Calculated properties

r2SCAN on r2SCAN+rVV10 geometries predicts that an O atom (bonded to H and O, and to Cu of the surface) of intact adsorbed H2O2 on bare Cu(111) slab (adsorption density 1.14 nm⁻²) (remark: at best metastable, as a reacted form is lower) has a ground-state QTAIM charge of O of -0.68 e, a net Bader charge of the core-ionized oxygen atom, core-hole charge included of -0.57 e and a screening electrons gained by the adsorbate with the core hole (Bader count, which overstates charge transfer) of 0.75.